crystal  symmetry  theory  E_f [eV/atom]
cubic TaNa3O4  I-43m, no. 217  HSE  -2.35
monoclinic Pd3ErGe2  C2/m, no. 12  r²SCAN  -0.80
orthorhombic AlCoY  Imma, no. 74  r²SCAN  -0.33
Ti3ON3  Pm-3m  r2SCAN+rVV10  -1.72
rhombohedral CaPTe3  R-3, no. 148  r2SCAN+rVV10  -0.68
cubic Co5Pa  F-43m, no. 216  r²SCAN  0.00
triclinic Ti8Hf3GdO23F  P1, no. 1  r2SCANh  -3.52
monoclinic Cu15Gd16BO48  C2/m, no. 12  r²SCAN  -2.21